crystal, symmetry, functional, result
K2Au(IO3)5, "Cmc2_1, No. 36", r²SCAN, mean Bader basin volume (K) 20.3 Å³; mean Bader basin volume (Au) 19.9 Å³; mean Bader basin volume (I) 16.3 Å³; mean Bader basin volume (O) 16.5 Å³
Mg5Cu, "C2/m, No. 12", r²SCAN, mean Bader basin volume (Mg) 15.0 Å³; mean Bader basin volume (Cu) 44.7 Å³
B1 TmSb, -, r²SCAN+rVV10, mean Bader basin volume (Tm) 16.8 Å³; mean Bader basin volume (Sb) 39.5 Å³
Nb4C3N, "P2/c, No. 13", r²SCAN, mean Bader basin volume (Nb) 10.9 Å³; mean Bader basin volume (C) 11.4 Å³; mean Bader basin volume (N) 11.7 Å³
SrRh4Bi12, "Im-3, No. 204", r²SCAN+rVV10, mean Bader basin volume (Sr) 21.0 Å³; mean Bader basin volume (Rh) 20.6 Å³; mean Bader basin volume (Bi) 29.9 Å³
C16H14BN6Tl, P21, r²SCAN+rVV10, mean Bader basin volume (Tl) 33.0 Å³; mean Bader basin volume (B) 2.4 Å³; mean Bader basin volume (C) 10.6 Å³; mean Bader basin volume (N) 13.2 Å³; mean Bader basin volume (H) 7.2 Å³
BaAg2BiSb, "P4/nmm, No. 129", r²SCAN+rVV10, mean Bader basin volume (Ba) 28.3 Å³; mean Bader basin volume (Ag) 23.2 Å³; mean Bader basin volume (Bi) 32.4 Å³; mean Bader basin volume (Sb) 31.7 Å³
Mo3Cr5, "Cmmm, No. 65", r²SCAN, mean Bader basin volume (Mo) 16.5 Å³; mean Bader basin volume (Cr) 11.9 Å³
La2CuFeO6, R-3, r²SCAN+U, mean Bader basin volume (La) 17.4 Å³; mean Bader basin volume (Cu) 7.5 Å³; mean Bader basin volume (Fe) 6.9 Å³; mean Bader basin volume (O) 11.5 Å³
C24H36N2O6S2, "P-1, No. 2", r²SCAN+rVV10, mean Bader basin volume (C) 9.9 Å³; mean Bader basin volume (H) 6.1 Å³; mean Bader basin volume (O) 17.7 Å³; mean Bader basin volume (N) 12.8 Å³; mean Bader basin volume (S) 5.0 Å³
NbMo2Si6, "C222, No. 21", r²SCAN, mean Bader basin volume (Nb) 13.1 Å³; mean Bader basin volume (Mo) 14.5 Å³; mean Bader basin volume (Si) 13.5 Å³
TiNiPt2, P4/mmm, r²SCAN, mean Bader basin volume (Ti) 8.7 Å³; mean Bader basin volume (Ni) 11.2 Å³; mean Bader basin volume (Pt) 17.9 Å³
Rh2ZnSn, "Fm-3m, No. 225", r²SCAN, mean Bader basin volume (Rh) 17.0 Å³; mean Bader basin volume (Zn) 11.0 Å³; mean Bader basin volume (Sn) 14.8 Å³
BaNi2Zn, "Pmma, No. 51", r²SCAN, mean Bader basin volume (Ba) 27.7 Å³; mean Bader basin volume (Ni) 14.5 Å³; mean Bader basin volume (Zn) 24.3 Å³
rock-salt PbSe, Fm-3m, r²SCAN+rVV10, mean Bader basin volume (Pb) 25.7 Å³; mean Bader basin volume (Se) 32.2 Å³
RbTiI3, "P1, No. 1", r²SCAN+U+rVV10, mean Bader basin volume (Rb) 31.7 Å³; mean Bader basin volume (Ti) 13.5 Å³; mean Bader basin volume (I) 49.8 Å³
PF5, P63/mmc, r²SCAN+rVV10, mean Bader basin volume (P) 2.4 Å³; mean Bader basin volume (F) 14.3 Å³
MgMoO4, "P2/c, No. 13", r²SCAN, mean Bader basin volume (Mg) 4.7 Å³; mean Bader basin volume (Mo) 8.9 Å³; mean Bader basin volume (O) 14.9 Å³
RuOsSb4, "P2/m, No. 10", r²SCAN, mean Bader basin volume (Ru) 18.4 Å³; mean Bader basin volume (Os) 20.4 Å³; mean Bader basin volume (Sb) 22.7 Å³
La2NiGe2, "C2/m, No. 12", r²SCAN, mean Bader basin volume (La) 24.1 Å³; mean Bader basin volume (Ni) 17.0 Å³; mean Bader basin volume (Ge) 24.8 Å³
BiAl2Te4, "P4/nnc, No. 126", r²SCAN+rVV10, mean Bader basin volume (Bi) 32.6 Å³; mean Bader basin volume (Al) 8.2 Å³; mean Bader basin volume (Te) 45.4 Å³
Ba8IrAg2Au, P2/m, r²SCAN, mean Bader basin volume (Ba) 45.1 Å³; mean Bader basin volume (Ir) 50.2 Å³; mean Bader basin volume (Ag) 56.7 Å³; mean Bader basin volume (Au) 55.8 Å³
ZrCu2Zn3, P6/mmm, r²SCAN, mean Bader basin volume (Zr) 15.9 Å³; mean Bader basin volume (Cu) 14.1 Å³; mean Bader basin volume (Zn) 14.3 Å³
Y2Mg3Au9, C222, r²SCAN, mean Bader basin volume (Y) 15.3 Å³; mean Bader basin volume (Mg) 5.7 Å³; mean Bader basin volume (Au) 24.4 Å³